r²SCAN+rVV10 run on Au(100) surface carrying 0.7 adsorbed sulfur atoms per nm², with no termination before adsorption, lateral cell area of 1.34 nm² (remark: from a provisional projection) finished: mean ICOHP of the intact back bonds to Au before the modification (surface Au bonded to 1 S of the added atoms) = -0.71 eV, mean ICOHP of the intact back bonds to Au after the modification (surface Au bonded to 1 S of the added atoms) = -0.62 eV
transition-state theory on PBEsol run on single Sb adatom at a close-packed step of Nb(110) (remark: the same calculation in r2SCAN+rVV10 missed its lab check on barriers) finished: rate per path of hopping on the terrace (25 °C) = 1.3e+06 s⁻¹, rate per path of hopping on the terrace (100 °C) = 2.2e+07 s⁻¹, rate per path of hopping on the terrace (250 °C) = 5.6e+08 s⁻¹, rate per path of hopping on the terrace (400 °C) = 3.3e+09 s⁻¹